r²SCAN+rVV10 shifted to the HSE06 gap run on La3CuSiSe7 (P63) finished: computed onset above band gap = 0.51 eV, onset of direct absorption at 10 per μm = 3.12 eV, direct absorption at 589 nm = 0.00 per μm, efficiency of an ideal solar cell 0.5 μm thick by direct absorption = 7.4 %
r²SCAN+rVV10 shifted to the HSE06 gap run on LaPoCl (P4/nmm) finished: computed onset above band gap = 0.43 eV, onset of direct absorption at 10 per μm = 2.38 eV, direct absorption at 589 nm = 4.7 per μm, efficiency of an ideal solar cell 0.5 μm thick by direct absorption = 20.7 %
r²SCAN shifted to the HSE06 gap run on TlIrF6 (R-3m) finished: computed onset above band gap = 0.11 eV, onset of direct absorption at 10 per μm = 1.76 eV, direct absorption at 589 nm = 0.38 per μm, efficiency of an ideal solar cell 0.5 μm thick by direct absorption = 19.9 %
r²SCAN+rVV10 shifted to the HSE06 gap run on ordered CdTe0.5Se0.5 (P3m1) finished: computed onset above band gap = 0.10 eV, onset of direct absorption at 10 per μm = 3.00 eV, direct absorption at 589 nm = 3.8 per μm, efficiency of an ideal solar cell 0.5 μm thick by direct absorption = 28.0 %